DFT results

At the r2SCAN molecular dynamics level, the recoil ejection of SiF3 from the surface of Si0.5Ge0.5(100)-(2×1), with one H on each dimer atom, then modified (H replaced by F: 4.9 per nm²) (kick along the outward normal to the group SiF3 as a whole, which has 1 Si-Ge bond to the surface and whose Si lies 0.89 Å below the highest atom, 1.22 nm² cell at 0 K, one trajectory after a recoil of 4.057 eV) shows a ΔE_pot at 17.8 fs of 0.60 eV, a ΔE_pot at 37.3 fs of 1.42 eV, a ΔE_pot at 59.8 fs of 2.12 eV, a ΔE_pot at 91.3 fs of 2.82 eV and a ΔE_pot at 133.3 fs of 3.32 eV.

At the r2SCAN molecular dynamics level, the recoil ejection of SiF3 from the surface of HF-modified H-Si(111) (originally one H on each top Si, 2.6 HF/nm² added) (one run with SiF3 recoiling as a unit at an initial 5.535 eV along the outward normal, bound to the surface by 1 Si–Si bond, its Si starting 0.65 Å below the uppermost atom, 1.15 nm² supercell at 0 K) shows a ΔE_pot at 14.8 fs of 0.67 eV, a ΔE_pot at 31.3 fs of 1.54 eV, a ΔE_pot at 50.8 fs of 2.39 eV, a ΔE_pot at 73.3 fs of 3.24 eV and a ΔE_pot at 103.3 fs of 4.24 eV.

At the r2SCAN molecular dynamics level, one impact of a neutral 6.8 eV Xe atom on bare Pt(111) surface (polar angle of incidence 45°, impact parameters of 1.72 Å and 1.99 Å with respect to two first-layer Pt atoms, surface temperature 0 K, depth counted downward from the top host atom) (remark: one trajectory, not a mean) shows a ΔE_pot at 135.2 fs of 1.61 eV, a ΔE_pot at 187.8 fs of 1.42 eV, a ΔE_pot at 237.7 fs of 1.32 eV, a ΔE_pot at 287.2 fs of 1.08 eV, a ΔE_pot at 336.8 fs of 0.79 eV and a ΔE_pot at 380.7 fs of 0.85 eV.

According to r2SCAN molecular dynamics, one impact of a neutral 30 eV Ar atom on (0001) facet of a graphite crystal (incidence ⊥ surface, two top-layer C atoms 0.70 and 0.72 Å off the incident axis, slab T = 0 K, depth from the top host atom (+ below, − above)) (remark: one trajectory, not a mean) has a ΔE_pot at 239.3 fs of 10.64 eV.

At the r2SCAN molecular dynamics level, one impact of a neutral 8 eV He atom on bare W(100) surface (θ = 0° from the surface normal, impact parameter b = 1.08 Å (W, top layer) and 1.44 Å (W, depth 1.5 Å), T_slab = 0 K, depth = 0 at the topmost host atom, negative above) (remark: one trajectory, not a mean) shows a ΔE_pot at 0.7 fs of 0.03 eV, a ΔE_pot at 4 fs of 0.10 eV, a ΔE_pot at 7.3 fs of 0.29 eV, a ΔE_pot at 10.7 fs of 1.12 eV, a ΔE_pot at 14.7 fs of 4.54 eV and a ΔE_pot at 19.2 fs of 2.85 eV.

At the r2SCAN molecular dynamics level, the recoil ejection of Cl from the surface of initially bare TiN(100), then modified (added Cl: 2.8 per nm²) (kick along the outward normal to the Cl atom, which has 1 Cl-Ti bond to the surface and is outermost, 0.71 nm² cell at 0 K, one trajectory after a recoil of 4.378 eV) (remark: the fragment may still share charge with the slab where its flight was stopped) shows a ΔE_pot at 10.63 fs of 0.64 eV, a ΔE_pot at 23.5 fs of 1.63 eV, a ΔE_pot at 38.79 fs of 2.38 eV, a ΔE_pot at 55.63 fs of 2.74 eV and a ΔE_pot at 72.47 fs of 2.82 eV.

According to r2SCAN molecular dynamics, one impact of a neutral 25 eV Ar atom on amorphous SiO2 with 4.1 Si-CH3 per nm² (incident along the normal, aimed at a point 0.1 Å from the highest Si atom, on a line that passes 1.28 Å from H 1.7 Å above the top and 1.40 Å from C 0.8 Å above the top, slab at 0 K, depths below the host's highest atom, negative above it) (remark: the total energy wasn't well conserved; one trajectory, not a mean; a learned potential made the glass) has a ΔE_pot at 171.3 fs of 11.74 eV and a ΔE_pot at 211.5 fs of 10.84 eV.

According to r2SCAN molecular dynamics, one impact of a neutral 25 eV Ar atom on ML MoS2 (incidence ⊥ surface, two top-layer S atoms 1.44 and 1.89 Å off the incident axis, slab T = 0 K, depth from the top host atom (+ below, − above)) (remark: one trajectory, not a mean) has a ΔE_pot at 77.1 fs of 19.42 eV, a ΔE_pot at 155 fs of 15.45 eV, a ΔE_pot at 187.5 fs of 11.96 eV, a ΔE_pot at 199.2 fs of 9.42 eV, a ΔE_pot at 221.5 fs of 9.64 eV and a ΔE_pot at 261.7 fs of 9.40 eV.

According to r2SCAN molecular dynamics, one impact of a neutral 15 eV Ar atom on fluorinated m-HfO2(-111) slab with F coverage of 18.3 nm⁻² (θ = 0° from the surface normal, impact parameter b = 1.14 Å (F, height 1.0 Å) and 1.30 Å (Hf, depth 0.5 Å), T_slab = 0 K, depth = 0 at the topmost host atom, negative above) (remark: the total energy wasn't well conserved; one trajectory, not a mean) has a ΔE_pot at 1.3 fs of -0.02 eV, a ΔE_pot at 8.9 fs of 0.09 eV, a ΔE_pot at 16.7 fs of 1.13 eV, a ΔE_pot at 25.1 fs of 3.84 eV, a ΔE_pot at 35.6 fs of 5.63 eV and a ΔE_pot at 52.1 fs of 7.49 eV.

According to r2SCAN molecular dynamics, one impact of a neutral 25 eV Ar atom on Mo(110), with half a layer of O in threefold hollows (2×1) (incident along the normal, aimed at a point 0.1 Å from the highest Mo atom, on a line that passes 1.77 Å from O 1.1 Å above the top and 1.78 Å from O 1.1 Å above the top, slab at 0 K, depths below the host's highest atom, negative above it) (remark: one trajectory, not a mean) has a ΔE_pot at 41.1 fs of 5.10 eV, a ΔE_pot at 51.9 fs of 8.31 eV, a ΔE_pot at 62.2 fs of 9.78 eV, a ΔE_pot at 72.6 fs of 8.57 eV, a ΔE_pot at 93.2 fs of 11.48 eV and a ΔE_pot at 103.5 fs of 11.53 eV.

At the r2SCAN molecular dynamics level, one impact of a neutral 25 eV Ar atom on bare Cu(111) surface (arriving at 90° to the surface plane, directed at a point 0.1 Å from the highest copper atom, line of approach 0.10 Å from top Cu and 1.36 Å from Cu 2.1 Å down from the top, target at 0 K, depths beneath the host's outermost atom, negative toward the vacuum) (remark: one trajectory, not a mean) shows a ΔE_pot at 1.2 fs of -0.03 eV, a ΔE_pot at 7.1 fs of -0.02 eV, a ΔE_pot at 13 fs of 0.15 eV, a ΔE_pot at 19 fs of 1.34 eV, a ΔE_pot at 25.6 fs of 12.70 eV and a ΔE_pot at 27.1 fs of 16.06 eV.

At the r2SCAN molecular dynamics level, the recoil ejection of GeCl from the surface of Cl/Ge(100)-(2×1) (two Cl per dimer, one on each atom) (one run with GeCl recoiling as a unit at an initial 6.496 eV along the outward normal, bound to the surface by 3 Ge–Ge bonds, its Ge starting 2.03 Å below the uppermost atom, 1.28 nm² supercell at 0 K) shows a ΔE_pot at 168.67 fs of 4.69 eV and a ΔE_pot at 213.33 fs of 4.94 eV.